a-InGaZnO4 obtained at a quenching rate of 270 K ps⁻¹, O atom (bonded to 1 In, 2 Ga and 1 Zn; 3.86 Å from the defect) at interstitial H (charge -1; as H on metal; nearest metals Zn at 1.7 Å, In at 1.9 Å, Ga at 2.9 Å, In at 3.1 Å and Ga at 3.5 Å) by DFT (r2SCAN) (remark: not checked against measurements; a learned potential made the glass; usually not the lowest form at this charge; includes a lasting rearrangement of the glass; without the cell's charged background, about 0.2 eV higher per unit of positive charge; with the core hole its sign may differ) → O 1s binding energy shift in the initial-state approximation, relative to the O mean in the pristine film 0.67 eV, change in the atom's initial-state O 1s binding energy on introducing the defect 0.00 eV